Simulation summary

| Formula | Space group | System | Method | Remark | Result |
|---|---|---|---|---|---|
| tetragonal Ga₄Zn₃Ba | P4/mmm | Pb_Ga center, 1-in-16 replacement | DFT-PBEsol | - | density of electronic states g(E) within roughly 0.4 eV on either side of the Fermi level 0.360 states/eV per atom |
| CdI2-type hafnium(IV) telluride | - | Br_Te center, 1-in-18 replacement | rev-vdW-DF2 | - | substitution energy -0.83 eV |
| tetragonal Ag₃Pd₁₂Rh | P4/mmm | - | DFT (r2SCAN) | doubtful | density of electronic states g(E) within roughly 0.4 eV on either side of the Fermi level 0.970 states/eV per atom; degree of spin polarisation around EF -27.49 % |
| (110)-oriented tetragonal Cd₂OTe surface | I4̄2d | 8.2 Å thick film | N12-SX | - | computed smallest direct gap 1.437 eV |
| TiO | P-62m | Pt substituting for Ti (6-fold site), 1 in 18 | DFT (r2SCAN) | - | substitution energy 6.57 eV |
| monoclinic SnPdSe₄ | C2/m | - | SCAN+rVV10 | - | enthalpy of formation -0.35 eV per atom |
| monoclinic disilicon carbide | Cm | - | HISS | - | density of electronic states g(E) within roughly 0.4 eV on either side of the Fermi level 0.085 states/eV per atom |
| monoclinic Ag₃TeSeS₂F | Cm | - | hybrid DFT (HSE06) | - | volume 25.2 Å3/atom |
| monoclinic VMgI₄ | P2/m | atomically thin sheet, 2L | r2SCAN+D3(BJ) | - | mh* (harmonic average over directions) 2.530 m0; largest local spin magnetic moment μ_spin 2.796 Bohr magnetons |
| tetragonal VTe₄ | P4/nbm | atomically thin sheet, 2L | DFT (LDA) | - | density of electronic states g(E) within roughly 0.2 eV on either side of the Fermi level 0.248 states/eV per atom; degree of spin polarisation around EF 15.89 %; largest local spin magnetic moment μ_spin 1.727 Bohr magnetons |
| triclinic USrSe₂O₈ | P1̄ | S_O center (site 5 of 8), 1-in-16 replacement | HISS | - | computed largest Eg near the Fermi energy 4.349 eV; computed E_gap (HOMO-LUMO) 4.349 eV |
| rhombohedral Ga₂SeS | R3m | atomically thin sheet, 2L | rev-vdW-DF2 | - | computed smallest direct gap 1.650 eV |